First-principles data

Formula  Space group  Case  Theory  Remark  Result
cubic titanium orthosilicate (TiSiO4)  F-43m, No. 216  +0.75% biaxial strain parallel to (001)  SevenNet-0+D3(BJ) (machine-learned potential)  -  E(ε) − E(0) 0.579 meV per atom; mean in-plane stress (negative in compression) 0.596 GPa
SnSi5  P3m1  +1% biaxial strain in the (0001) plane  PBE0  -  theoretical energy gap 1.56 eV
tetragonal ordered SrZr0.5Ti0.5O3  P4/mmm, No. 123  -  HSE06 hybrid DFT  -  theoretical minimum direct band gap 4.008 eV
tetragonal VTiCN  P4/mmm, No. 123  -  DFT-LDA  -  ΘD (elastic) 985.7 K
monoclinic ordered Hf0.25Zr0.5Ti0.25Si  Pm, No. 6  +2% axial strain in the [001] direction  PET-OMat-S (machine-learned potential)  -  E(ε) − E(0) 5.319 meV per atom; applied uniaxial stress (σ > 0 for tension) 4.944 GPa
cubic molybdenum platinum silicide (MoPtSi)  F-43m, No. 216  -  DFT (PBE)  -  isotropic Poisson ratio (VRH) 0.487
monoclinic lanthanum scandium aluminum nitride (LaSc2AlN4)  P2/m, No. 10  lattice fixed to that of YSc2AlN4  r2SCAN meta-GGA  -  bulk modulus 250 GPa
tetragonal ZrSi4GeN8  I-4, No. 82  -0.8% biaxial strain parallel to (001)  GFN1-xTB (tight binding)  -  E(ε) − E(0) 0.806 meV per atom; mean in-plane stress (negative in compression) -1.428 GPa
monoclinic Ti-Ag-Al compound Ti2AgAl5  P2, No. 3  -  DFT (PBEsol)  -  volume 16.1 Å³/atom
α-tungsten trioxide  P4/ncc, No. 130  -  DFT (PBEsol)  doubtful  mh* (harmonic average over directions) 1.754 m0
In4AlP5  R3m  +2.4% biaxial strain in the (10-10) plane, other dimensions held  PET-OMat-S (machine-learned potential)  -  E(ε) − E(0) 13.12 meV per atom; mean in-plane stress (negative in compression) 3.274 GPa
trigonal ordered Mg0.5Zn0.5Te  P3m1, No. 156  -  MACE-MPA-0 (machine-learned potential)  -  volume 32.2 Å³/atom
MnTe  P63/mmc  at 4 GPa  DFT-LDA  doubtful  average DOS within approximately ±0.2 eV of the Fermi level 0.392 states/eV per atom
hexagonal AlBNP  P-6m2, No. 187  -  r2SCAN+rVV10  -  volume 14.8 Å³/atom
rock-salt rubidium bromide  Fm-3m, No. 225  pressurized to 1 GPa  revTPSS  -  mh* (harmonic average over directions) 1.438 m0
tetragonal lead yttrium bismuth oxide (Pb2YBiO6)  P4/mmm, No. 123  -  DFT (PBE)  -  density 8.383 g/cm3; mean nearest-neighbour (NN) spacing 2.272 Å; lattice constant a 4.336 Å; unit-cell parameter c 8.516 Å; average nearest-neighbor distance at the 6-coordinate Y site 2.183 Å